Ca₂HfTiO₆ (P4/mcc) | HSE06 hybrid DFT | ρ: 5.569 g/cm³ | mean nearest-neighbor separation: 2.065 Å | lattice parameter a: 5.476 Å | unit-cell edge length c: 8.005 Å
Zn5S2Se2Te (C2/m) | r2SCAN meta-GGA | ρ: 5.767 g/cm³ | mean nearest-neighbor separation: 2.495 Å | lattice parameter a: 12.63 Å | b-axis length: 3.736 Å | unit-cell edge length c: 9.439 Å | ∠(a, c) of the conventional cell: 119.0 °
MgZnS₂ (P-4m2), +1.5% biaxial strain parallel to (001), zero out-of-plane strain | evGW0@PBEsol | calculated electronic band gap: 4.1 eV
Zr₃Cr₂Cu (Cmmm) | r2SCAN meta-GGA | volume: 18 Å3/atom
Au₂CoGeS₄ (Pmn2₁) | PET-OMat-S (machine-learned potential) (remark: not the ground state; doubtful: it relaxed to a cell whose proportions differ from the given one's by over 8%; without LO-TO splitting) | highest-frequency Γ mode without LO–TO splitting: 352 cm-1
PbSrBiSbO₆ (F-43m) | r2SCAN meta-GGA | formation energy: -1.8 eV per atom
HfNi₃Si₄ (Pm) | GGA-PBEsol | volume: 14 Å3/atom
PtTaNbTe₆ (Cm), +3% biaxial strain parallel to (001), zero out-of-plane strain | vdW-DF-C09 | DOS near EF (about ±0.2 eV): 0.285 states/eV per atom
pyrite-type MgTe2 (Pa-3) | rSCAN | harmonic mean of the directional hole effective masses: 0.555 m_e
As₄N₆O (Pnnm) | GGA-PBEsol | elastic-constant Debye temperature TD: 438.1 K
MnAuPd (I4mm) | rSCAN (remark: not the ground state) | net magnetization: 1.4 μ_B/atom
SrCd₆ZnAg₃ (Amm2), at p = 4 GPa | GGA-PBEsol | volume: 20 Å3/atom